Compound & Symmetry & Theory & Remark & Bulk modulus [GPa] \\
\hline
W₂ZnMo₃V₆ & Immm, orthorhombic & GGA-PBEsol & - & 231 \\
AlCuSSe & Cc, monoclinic & SevenNet-0 (machine-learned potential) & - & 68 \\
La2N & P-3m1 & GGA-PBEsol & - & 44 \\
Al₂SrPo₄ & I422, tetragonal & PET-MAD-S 1.6 (machine-learned potential) & - & 24 \\
AlInMn & P4₂/mmc, tetragonal & HSE & not the ground state; doubtful & 50 \\
BiSc₂Se & R3̄m, rhombohedral & GGA-PBEsol & - & 76 \\
HgNaKF₆ & P312, trigonal & GGA-PBEsol & - & 21 \\
IrLa₆O₁₂ & R3̄, rhombohedral & GGA-PBEsol & - & 132 \\
HgLiI₃ & C2/m, monoclinic & PET-OMat-S (machine-learned potential) & - & 11 \\
CuNCO & Cmcm, orthorhombic & HSE06+D3(BJ) & - & 24 \\
Sn₂Sb₂Te₅ & P3̄m1, trigonal & DFT-LDA & - & 43 \\
PtPd₅ & P4/mmm, tetragonal & HSE & - & 191 \\
Pt₃PdMg₄Ca₂ & Amm2, orthorhombic & PET-OMat-S (machine-learned potential) & - & 69 \\
MoZr₂C & P6̄m2, hexagonal & SevenNet-0 (machine-learned potential) & - & 125 \\
AlHf₄P & I422, tetragonal & GGA-PBEsol & - & 139 \\
Ga₂ScYO₄Se₂ & I4mm, tetragonal & GGA-PBEsol & - & 110 \\
RuFeB₂ & Imm2, orthorhombic & MACE-MPA-0 (machine-learned potential) & - & 197 \\
AgCdTi₄ & P4/mmm, tetragonal & MACE-MPA-0 (machine-learned potential) & - & 107 \\
RhRuZrSc & P4mm, tetragonal & MACE-MPA-0 (machine-learned potential) & - & 153 \\
Pd₅AuAs & P4/mmm, tetragonal & SevenNet-0 (machine-learned potential) & - & 140 \\
SnSr₂Te₃ & Immm, orthorhombic & GGA-PBEsol & - & 39 \\
ordered Ba₀.₅Ca₀.₅As & P6̄m2, hexagonal & SG4 & - & 43 \\
Ti2Ga3N5 & Imm2 & GGA-PBEsol & - & 189 \\
La2ZnIn & Pmm2 & GGA-PBEsol & - & 39 \\